Simulation summary

PBEsol predicts that LiCuInAlS4 (I-4) has a mean electronic relative permittivity of 6.288 and a long-wavelength refractive index (mean over directions) of 2.508.